Simulation summary

According to vdW-DF, a Pb_Ta center in M'-YTaO₄ in P2/c (1-in-4 replacement) has a net spin moment of the cell of 1 μB and a largest spin moment on one atom of 0.218 μB.